DFT results

HSE06 on r2SCAN geometries run on a-InGaZnO4 obtained at a quenching rate of 3 K ps⁻¹, Zn atom (bonded to 5 O; 3.16 Å from the defect) at an O vacancy holding one H (charge +1; as H on metal; the missing O was bonded to 1 In, 1 Ga and 1 Zn; nearest metals In at 1.7 Å, Ga at 2.1 Å, Zn at 2.2 Å, Zn at 2.8 Å and Ga at 3.0 Å) (remark: such values missed their lab check; a learned potential made the glass) finished: quadrupole coupling C_Q of ⁶⁷Zn = 21.8 MHz